DFT results

When hexagonal Fe₃ThB₂ [P6/mmm] is calculated with r2SCAN meta-GGA (remark: the magnetic order is undecided), the total magnetic moment per atom is 0.0 μB/atom.

When trigonal ZrIn₂Br₆ [P3̄1c] (no spin) is calculated with r2SCAN+rVV10, the volume is 35 Å³ per atom.

We ran DFT (PBE) on rhombohedral CrHS₂ [R3m] and found that its crystal density is 2.99 g/cm3 and its cohesive energy is 3.61 eV per atom.

We ran r2SCAN+rVV10 on monoclinic Pd₃Ba₂O₄Cl₂ [C2/m] (no spin) and found that its formation enthalpy is -1.6 eV per atom.